compound & case & functional & remark & largest Cl-Ta-N angle [degrees] \\
\hline
gaseous TaCl3(NMe2)⁻ & singlet, anion of: trichloro(dimethylamido)tantalum & ωB97X-D3(BJ) & a ground state's spin is unsure & 145 \\